Simulation summary

Calculations on I41/amd Mg2NF(101) on Pnma BaCO3(001) with r2SCAN+rVV10 with HSE06 band edges yield a valence-band edge of the film above that of the substrate of 2.49 eV and a conduction-band edge of the film above that of the substrate of -0.0999 eV.
Calculations on NaAlF4 (010) (Cmcm)/SiO2 (10-10) (P3221) with r2SCAN+rVV10 with HSE06 band edges yield a valence-band edge of the film above that of the substrate of -1.81 eV and a conduction-band edge of the film above that of the substrate of -0.379 eV.
Calculations on ZnGa2O4 (110) (Fd-3m)/ScNiSb (110) (F-43m) with r2SCAN+rVV10 with HSE06 band edges yield a valence-band edge of the film above that of the substrate of -3.66 eV and a conduction-band edge of the film above that of the substrate of 0.403 eV.
With r2SCAN+rVV10 with HSE06 band edges, we obtain for As2Te3 (100) (C2/m)/ZnPdF6 (0001) (R-3) a valence-band edge of the film above that of the substrate of 2.64 eV and a conduction-band edge of the film above that of the substrate of -0.593 eV.
With r2SCAN+rVV10 with HSE06 band edges, we obtain for LiRhO2 (0001) (R-3m)/BiVO4 (110) (C2/c), coincidence cell 2 a valence-band edge of the film above that of the substrate of 1.25 eV and a conduction-band edge of the film above that of the substrate of 1.50 eV.
With r2SCAN+rVV10 with HSE06 band edges, we obtain for Fm-3m K2Se(110) on Fm-3m LaN(100) a valence-band edge of the film above that of the substrate of -1.54 eV and a conduction-band edge of the film above that of the substrate of 0.783 eV.
Calculations on SrZn2P2 (10-11) (P-3m1)/BaO (100) (Fm-3m) with r2SCAN+rVV10 with HSE06 band edges yield a valence-band edge of the film above that of the substrate of 2.41 eV and a conduction-band edge of the film above that of the substrate of 0.632 eV.
Calculations on BaSb2O6 (11-20) (P-31m)/SrGa4O7 (100) (C2/c) with r2SCAN+rVV10 with HSE06 band edges yield a valence-band edge of the film above that of the substrate of -1.14 eV and a conduction-band edge of the film above that of the substrate of -0.645 eV.
Calculations on F-43m SiC(110) on F-43m BAs(110) with r2SCAN+rVV10 with HSE06 band edges yield a valence-band edge of the film above that of the substrate of -0.889 eV and a conduction-band edge of the film above that of the substrate of -0.419 eV.
With r2SCAN+rVV10 with HSE06 band edges, we obtain for Na2Se (111) (Fm-3m)/WSe2 (0001) (P63/mmc) a valence-band edge of the film above that of the substrate of -0.0539 eV and a conduction-band edge of the film above that of the substrate of 1.48 eV.
Calculations on YScO3 (100) (Pnma)/ZnSiAs2 (110) (I-42d) with r2SCAN+rVV10 with HSE06 band edges yield a valence-band edge of the film above that of the substrate of -3.19 eV and a conduction-band edge of the film above that of the substrate of 1.42 eV.
Calculations on Aea2 Si2CN4(100) on Pnna GeAsSe(001) with r2SCAN+rVV10 with HSE06 band edges yield a valence-band edge of the film above that of the substrate of -1.42 eV and a conduction-band edge of the film above that of the substrate of 2.07 eV.
With r2SCAN+rVV10 with HSE06 band edges, we obtain for Ag2BaGeS4 (001) (I-42m)/SrSe (100) (Fm-3m) a valence-band edge of the film above that of the substrate of 0.266 eV and a conduction-band edge of the film above that of the substrate of -1.05 eV.
Measurements on the interface of SrTiO3 with BaTiO3 find a valence band offset of 0 eV (in size). With r2SCAN+rVV10 with HSE06 band edges, we obtain for P4mm BaTiO3(100) on Pm-3m SrTiO3(110), fit 4 a valence-band edge of the film above that of the substrate of 0.257 eV and a conduction-band edge of the film above that of the substrate of 0.206 eV.
Calculations on Ag2BaGeS4 (100) (I-42m)/GaAs (111)B (F-43m) with r2SCAN+rVV10 with HSE06 band edges yield a valence-band edge of the film above that of the substrate of -0.333 eV and a conduction-band edge of the film above that of the substrate of -0.0126 eV.
With r2SCAN+rVV10 with HSE06 band edges, we obtain for BaAgSb (11-20) (P63/mmc)/CaMg2Sb2 (0001) (P-3m1) a valence-band edge of the film above that of the substrate of 0.482 eV and a conduction-band edge of the film above that of the substrate of -0.338 eV.